DFT results

MgBe₂Ti₄N₆ [No. 156]
functional: DFT-r2SCAN
magnetic moment per atom: 0.0 μ_B/atom

KP₃ [No. 146]
functional: DFT-HSE06
magnetic moment per atom: 0.0 μ_B/atom

Ge₂Si₂OS₇ [No. 88]
functional: DFT-r2SCAN
magnetic moment per atom: 0.0 μ_B/atom

LuCoGe [P-62m]
functional: DFT-r2SCAN
remark: the magnetic order is undecided
magnetic moment per atom: 0.0 μ_B/atom

Ra₂BiO₄ [No. 139]
functional: DFT-r2SCAN
magnetic moment per atom: 0.0 μ_B/atom

TiMoN₂ [No. 166]
functional: DFT-r2SCAN
magnetic moment per atom: 0.0 μ_B/atom

AgCuF₅ [No. 15]
functional: DFT-r2SCAN
magnetic moment per atom: 0.0 μ_B/atom

Hg2Nb2O7 [Fd-3m]
functional: DFT-r2SCAN
magnetic moment per atom: 0.0 μ_B/atom

Sc₄AlN₄ [No. 139]
functional: DFT-PBEsol
magnetic moment per atom: 0.0 μ_B/atom

cadmium titanium oxide [No. 161]
functional: r2SCANh
magnetic moment per atom: 0.0 μ_B/atom

MgIn₂GeP₄ [No. 82]
functional: DFT-HSE06
magnetic moment per atom: 0.0 μ_B/atom

GeMoSe₄ [No. 164]
functional: vdW-DF-cx
magnetic moment per atom: 0.0 μ_B/atom

Bi4Ta6Nb12O13 [P4/mmm]
functional: DFT-PBEsol
magnetic moment per atom: 0.0 μ_B/atom

Sr2Bi2ZnTi3O12 [Cmm2]
functional: DFT-r2SCAN
magnetic moment per atom: 0.0 μ_B/atom

Ge₅SeS₄ [No. 160]
functional: DFT-r2SCAN
magnetic moment per atom: 0.0 μ_B/atom

SrLaZrTaO₄N₂ [No. 4]
functional: DFT-HSE06
magnetic moment per atom: 0.0 μ_B/atom

CdZn2TeIBr3 [Imm2]
functional: DFT-r2SCAN
magnetic moment per atom: 0.0 μ_B/atom

NaPt₃O₆ [No. 65]
functional: DFT-PBEsol
magnetic moment per atom: 0.0 μ_B/atom

Mo₃O₄ [No. 176]
functional: DFT-r2SCAN
magnetic moment per atom: 0.0 μ_B/atom

CuB₆TeSe [No. 41]
functional: DFT-r2SCAN
magnetic moment per atom: 0.0 μ_B/atom

RuWN₂ [No. 194]
functional: r2SCAN+rVV10
remark: the magnetic order is undecided
magnetic moment per atom: 0.2 μ_B/atom

lithium nickelate [No. 119]
functional: r2SCAN+U
magnetic moment per atom: 0.0 μ_B/atom

La₂HfTiO₄N₂ [No. 7]
functional: DFT-r2SCAN
magnetic moment per atom: 0.0 μ_B/atom

SrGd₂O₄ [No. 62]
functional: DFT-r2SCAN
magnetic moment per atom: 0.0 μ_B/atom